r2SCAN run on Hf₂CrRh (P4/mmm), (110) surface, slab thickness = 4.5 Å finished: γ_surf = 1.84 J m-2
vdW-DF-cx run on LaIrRhSb₂ (P4/nmm), (100) surface, slab thickness = 4.6 Å (remark: doubtful: it includes the strain energy of another functional's geometry) finished: γ_surf = 0.97 J m-2
SevenNet-0 (machine-learned potential) run on Sc2TiAs3 (I4/mmm), (110) surface, 8.0 Å film finished: γ_surf = 0.52 J m-2
HSE06 run on WRh₃Al₂ (P4/mmm), (101) surface, slab thickness = 11.0 Å (remark: doubtful: it includes the strain energy of another functional's geometry) finished: γ_surf = 2.66 J m-2
PBEsol run on CsBrF₆ (R3̄m), (112̄0) surface, slab thickness = 11.5 Å finished: γ_surf = 0.08 J m-2
HISS run on Pd₃NiZn₂ (Cmmm), (010) surface, slab thickness = 12.7 Å (remark: doubtful: it includes the strain energy of another functional's geometry) finished: γ_surf = 1.34 J m-2
PBEsol run on Nb₂Ni₂GeSi (Pmc2₁), (010) surface, slab thickness = 21.3 Å finished: γ_surf = 2.59 J m-2
r2SCAN+rVV10 run on Ta₆Nb₅ (C2/m), (100) surface, slab thickness = 5.9 Å (remark: doubtful: it includes the strain energy of another functional's geometry) finished: γ_surf = 3.03 J m-2